Crystal  Symmetry  System  Method  Remark  Result
inward diffusion of H at the Al-terminated γ-TiAl(110) surface  -  indices of the four-atom cell, 1.5 H atoms/nm², from its most stable site up to 2.15 Å deep to that 2.15 to 4.3 Å deep  BEEF-vdW on rescaled rev-vdW-DF2 geometries  not checked against measurements  zero-point-exclusive overall barrier height 0.45 eV
an isolated pair of neutral Ni and Zn atoms  -  lowest electronic state found, positive if the Zn end is positive  scalar-relativistic r2SCAN  -  electric dipole moment at an internuclear distance of 1.2 Å -0.48 D; electric dipole moment at an internuclear distance of 1.3 Å -0.88 D; electric dipole moment at an internuclear distance of 1.4 Å -1.08 D; electric dipole moment at an internuclear distance of 1.5 Å -0.93 D; electric dipole moment at an internuclear distance of 1.6 Å -0.82 D; electric dipole moment at an internuclear distance of 1.8 Å 0.13 D
amorphous Si3N4 with 4.3×10¹⁴ cm⁻² NH2 and 4.3×10¹⁴ cm⁻² NH  -  reaction N-H* + MoCl5 → N-MoCl4* + HCl at a full inhibitor layer of butanoic acid (bound by nPrCOOH + NH2* → C4H7O2* + NH3; 4.3 per nm²), supercell area of 1.16 nm²  rev-vdW-DF2//r2SCAN+rVV10  not checked against measurements; from a constrained structure, not a true saddle; its edge-sharing tetrahedra may be unusually reactive; one patch of a glass that a learned potential made; the slab has a lower form  transition-state energy relative to the separated reactants 1.31 eV; transition-state energy difference between the inhibited and uninhibited surfaces (inhibited − uninhibited, each at its best site) 2.15 eV
crystalline germanium (Fd-3m) doped to 1.4×10²¹ cm⁻³ with substitutional tellurium (3.12 atomic percent)  -  periodically doped with neutral impurities, r2SCAN cell parameters from before doping, excluding SOC, CB edge read at the L point  r²SCAN  the same calculation in HSE06 missed its lab check; the sampled k-points may miss some valleys  absorption-edge blueshift for the pristine host with as many added electrons and a uniform compensating background 0.769 eV; optical effective mass of the undoped host with the same number of electrons added in a jellium background 0.247 m_e; bare plasma frequency ωp of the dopant-free host with equally many electrons in jellium 3.91 eV
H⁻ production by DEA to gas-phase SnH3(NH2) with SnH2(NH2) as the neutral fragment  -  -  r2SCAN-D4//ωB97X-D3(BJ)  not checked against measurements  thermodynamic threshold energy at 0 K 2.24 eV
(La,Y):ZrO2, tetragonal P42/nmc, 6.25% La plus 6.25% Y cation-site substitution with compensating vacancies on 3.12% of O sites  -  no applied stress, one SQS realization with cell contents Zr28La2Y2O62  r2SCAN+rVV10  -  Z*(La), mean 4.23 e; Z*(Zr), mean 5.39 e; Z*(Y), mean 4.01 e; Z*(O), mean -2.70 e
oxygen vacancy (V_O) in low-density amorphous InGaZnO4 (ρ = 5.24 g/cm³)  -  168-atom model no. 8, EF = E_CBM, chemical potential from ½O2  HSE  a learned potential made the glass; not checked against measurements  formation energy at the most stable site in charge state +2 2.66 eV
near-interface N vacancy in Al2O3/GaN(0001)  -  3.5 Å into the GaN from interface 2, the N face, (000-1), of GaN against Al2O3, at a site bonded to 4 Ga, Fermi level at the VBM of GaN, against N2 molecules  r²SCAN  one site in one model; not converged with the cell's size; not checked against measurements  E^f (q = +3) 1.45 eV
gas-phase reaction Al(CH3CH(CH2)CH3)Cl2 → AlCl2 + CH3CH(CH2)CH3  -  -  a collision-limit estimate on ωB97M(2)//PBE0-D3(BJ) with Lindemann falloff  not checked against measurements  lg(k_upper / s⁻¹) at 300 °C, 100 Pa of N2 -11.4
fluorinated α-Al2O3(0001), with 15.3 F per nm²  -  ligand transfer F* + Ga(CH3)3 → CH3* + GaF(CH3)2, which hands CH3 to a top Al atom (originally bonded to 3 O and 3 F), 1.37 nm² cell  transition-state theory on ωB97M-V//r2SCAN+rVV10  r2SCAN+rVV10 missed its lab check on barriers; the products lie above the transition state  log10 of the rate coefficient in s⁻¹ for crossing the activation barrier from the adsorbed state, 150 °C -6.6; log10 of the rate coefficient in s⁻¹ for crossing the activation barrier from the adsorbed state, 250 °C -3.0; log10 of the rate coefficient in s⁻¹ for crossing the activation barrier from the adsorbed state, 350 °C -0.5
Ni(tmeda)Cl2 adsorbed on Ni/Si-terminated NiSi(010) (axes b < a < c)  -  tmeda: tetramethylethylenediamine  detailed balance with unit sticking on r2SCAN+rVV10//rev-vdW-DF2  the same calculation in rev-vdW-DF2 missed its lab check on binding energies; may be bound too weakly, as this method favours another spin; some starts fell apart, so it may be short-lived  log10(k_des/s⁻¹) at 200 °C -9.1; log10(k_des/s⁻¹) at 300 °C -4.4; log10(k_des/s⁻¹) at 400 °C -1.2
CHOH(a) → CH(a) + OH(a) at the Si-terminated Mo5Si3(110) surface  -  -  r2SCAN+rVV10//rev-vdW-DF2  not checked against measurements  reaction energy E_rxn, non-interacting separate adsorbates -1.60 eV
sinoite (disilicon dinitride oxide)  -  Be_Si defect  r²SCAN  this charge state isn't settled  QTAIM charge of the Be atom with the defect in the +1 charge state 1.74 e
the reaction CHCHC(O)CHCHCCH* → CHCHC(O)CHCHC* + CH* on Mo(110)  -  -  r2SCAN+rVV10//rev-vdW-DF2  the same calculation in rev-vdW-DF2 missed its lab check  activation energy from the adsorbed reactant 0.70 eV
Ru(c-C(CHCH3)CHCHCHCHCH)* → Ru* + c-C(CHCH3)CHCHCHCHCH* on Ru(0001)  -  -  rev-vdW-DF2  this method puts whole depositions too far uphill  reaction energy E_rxn, non-interacting separate adsorbates -0.45 eV
reaction Ti(CH3CH(CH3)O)4* → Ti(CH3CH(CH3)O)3* + CH3CH(CH3)O* on Si-terminated C54-TiSi2(111)  -  -  RPBE//rev-vdW-DF2  the reactant is unbound in this method, so this means little  activation energy from the adsorbed reactant 1.03 eV
V_O + F near the interface of a-HfO2 on a-In2O3  -  z = 2.0 Å into amorphous HfO2, with z = 0 at interface 1  HISS  one site in one model; a lower structure may be missing; not checked against measurements  passivation reaction energy referenced to F2 molecules, with the Fermi level at mid-gap of amorphous In2O3 (negative = exothermic) -3.19 eV; ΔE_pass for HF → passivated defect + 1/2 H2, EF at midgap of a-In2O3 (negative = exothermic) -0.15 eV
an isolated pair of neutral Rb and Nb atoms  -  lowest electronic state found, classical scattering by the repulsive part of the potential, by centre-of-mass energy  scalar-relativistic CCSD(T)  not checked against measurements; less sure, as one determinant describes the pair poorly  σMT(E = 100 eV) 5.01 Å²; σMT(E = 300 eV) 3.10 Å²; σMT(E = 1000 eV) 1.63 Å²; σMT(E = 3000 eV) 0.847 Å²
the aqueous cleavage of the Si-O bond of Si(OSiH3)(OH)2-OSiH3 (a cluster model of SiO2) by HF with acetic acid  -  3 further explicit waters, etchant at 1 mol/L, its parts already together, associative path  ωB97M-V/SMD//B3LYP-D4  this method missed its lab check  complexation free energy at 25 °C (reactant complex minus separated reactants) 20.2 kJ/mol; ΔG_TS1 relative to the sum of the isolated reactants (Si–F bond making, T = 25 °C) 54.3 kJ/mol; relative Gibbs energy of intermediate 1 (adduct, 25 °C, separated reactants = 0) 37.1 kJ/mol; ΔG of the second intermediate vs. separated reactants (adduct, 25 °C) 36.5 kJ/mol; ΔG(separated reactants → product complex) at 25 °C 13.2 kJ/mol
the sixth transition state in the aqueous cleavage of the Si-N bond of Si(NH2)2F-NHSiH3 (a cluster model of silicon nitride) by H3PO4  -  6 further explicit waters, etchant at 1 mol/L, associative path; at this point: Si-N breaks  B3LYP-D4/C-PCM  -  Si–N_LG distance (LG: leaving group) 3.010 angstrom; imag. freq. (abs. value) 48 cm-1
Si(100)-(2×1):H,OH with one of each on every dimer and all OH along the same edge of the row  -  Zr atom (bonded to 4 Cl, and to 2 O of the surface) of intact adsorbed ZrCl4, adsorbate coverage of 0.85 per nm²  r2SCAN+rVV10  -  Zr-Cl bond length (min) 2.36 angstrom; maximum Zr–Cl bond length 2.40 angstrom; shortest Zr–O_surf bond distance 2.39 angstrom; maximum bond length r_max(Zr–O_surf) 2.42 angstrom; height relative to the topmost heavy atom of the surface before adsorption 1.5 angstrom
zinc blende indium phosphide  F-43m  Sb_In defect, neutral defects at 1e20 cm⁻³  r2SCAN + T-matrix and Boltzmann transport  this method missed its lab check  κ_lat at 300 K with boundary scattering (L = 20 nm) 3.56 W/(m K); κ_lat at 300 K with boundary scattering (L = 100 nm) 7.04 W/(m K); κ_lat at 300 K with boundary scattering (L = 1000 nm) 11.3 W/(m K)
amorphous Ga-Zn-O with Ga:Zn = 1:5  -  O atom (bonded to 3 Zn; 1.78 Å from the defect) at interstitial H (charge -1; as a hydroxyl; nearest metals Zn at 2.4 Å, Zn at 2.4 Å, Zn at 2.6 Å, Zn at 2.6 Å and Zn at 2.7 Å)  LAK on r2SCAN geometries  such values missed their lab check; a learned potential made the glass; metals trap two of the electrons, and in HSE06 such forms are almost never as stable as charge +1; includes a lasting rearrangement of the glass  nuclear quadrupole coupling constant C_Q of ¹⁷O 4.00 MHz
MoPt  Pmma  r²SCAN geometry, b < a < c setting  HSE  -  ballistic-limit conductance per cross-sectional area, current crossing the (001) plane 0.366 ×10¹⁵ S/m²; ballistic-limit conductance per cross-sectional area, current crossing the (100) plane 0.677 ×10¹⁵ S/m²; ballistic-limit conductance per cross-sectional area, current crossing the (010) plane 0.777 ×10¹⁵ S/m²; ballistic-limit conductance per cross-sectional area, current crossing the (110) plane 0.825 ×10¹⁵ S/m²; ballistic-limit conductance per cross-sectional area, current crossing the (101) plane 0.576 ×10¹⁵ S/m²; ballistic-limit conductance per cross-sectional area, current crossing the (011) plane 0.728 ×10¹⁵ S/m²
niobium  Im-3m  freestanding 0.94-nm-thick (110)-oriented thin film, 4-atomic-layer-thick film  RPBE on rescaled r2SCAN geometries  not checked against measurements  formation energy per atom relative to the parent bulk crystal at 0 K 0.470 eV/atom; excess energy per unit nominal surface area at 0 K 1.91 J m-2
the gas-phase oxidative addition Rh(Me-amd)(CO) + NH3 → RhH(Me-amd)(NH2)(CO)  -  Me-amd: N,N'-dimethylacetamidinate  PBE0-D3(BJ)//ωB97X-D3(BJ)  the same calculation in ωB97M-V missed its lab check on activation energies  enthalpy of the singlet transition state relative to the separated reactants at 298 K -0.9 kJ/mol
Ir4Si5  P21/m  r2SCAN structure, axes b < a < c  r2SCAN + Boltzmann transport with a constant mean free path  this method missed its lab check; so anisotropic that a polycrystal's value can lie far from the mean  direction-averaged initial slope dρ_H/dB of the ordinary Hall resistivity at 295 K (negative if electron-like) -4.13 ×10⁻¹⁰ m³/C
clean Ge(001)-2×1  -  reaction H2O(g) → OH* + H* (dissociative adsorption) at neighbouring atoms of two dimers in one row (bare Ge and bare Ge), 2.56 nm² cell  r2SCAN+rVV10  -  R(O-Ge) in the transition-state geometry, new bond 1.95 angstrom; R(H-Ge) in the transition-state geometry, new bond 1.75 angstrom; TS bond length of the O–H bond that is cleaved 1.43 angstrom; minimum possible magnitude of the imaginary frequency at the saddle point 1143 cm-1
Si-Ge bond oxidation in SiGe (modeled as a SiHF2-GeH3 cluster) by peracetic acid (PAA) in aqueous solution  -  3 additional explicit water molecules, 1 M etchant, stepwise oxidation  LC-ωPBE-D3(BJ)/SMD//B3LYP-D4  this method missed its lab check  complexation free energy at 25 °C (reactant complex minus separated reactants) 26.3 kJ/mol; ΔG‡(TS1) vs. separated reactants (Si–O formation + H transfer, 25 °C) 30.1 kJ/mol; Gibbs free energy change for forming the intermediate adduct from the separated reactants at 25 °C 32.2 kJ/mol; relative Gibbs energy of TS2 at 25 °C (forming Ge–O, breaking Si–Ge and O–O, transferring H, separated reactants = 0) 64.1 kJ/mol; ΔG(separated reactants → product complex) at 25 °C -454.4 kJ/mol
gaseous BH2N(CH3)2  -  10 Pa partial pressure, N2 buffer gas at 100 Pa  unimolecular rate theory on CCSD(T)//PBE0-D3(BJ)  the same calculation in ωB97M-V missed its lab check on main-group rates; faster routes may be missing  log k upper limit (base 10, k in s⁻¹) for total one-step unimolecular decomposition at 100 °C -32.6; log k upper limit (base 10, k in s⁻¹) for total one-step unimolecular decomposition at 200 °C -21.4; log k upper limit (base 10, k in s⁻¹) for total one-step unimolecular decomposition at 300 °C -14.2; log k upper limit (base 10, k in s⁻¹) for total one-step unimolecular decomposition at 400 °C -9.1; lower bound on the temperature at which the total one-step unimolecular decomposition rate reaches 0.01 s⁻¹ 630 °C
(2×1)-reconstructed Si0.5Ge0.5(100) surface with each dimer atom capped by a single H  -  band of the bend of GeH bonded to Ge and two Si (mixed with the bend of GeH bonded to three Si; 2 modes per cell) at the reacting site before the step Si-H* + MoO2Cl2 → Si-MoO2Cl* + HCl, simulation cell of 1.2 nm²  GGA-PBEsol  not checked against measurements; one random arrangement of the alloy; rough, from few k-points  integrated IR absorption intensity per cell, summed over both in-plane polarisations 910 km/mol
gas-phase reaction [InCl2(OEt)]2 → 2 InCl2(OEt)  -  -  CCSD(T)//PBE0-D3(BJ)  not checked against measurements  298 K dissociation enthalpy 248.7 kJ/mol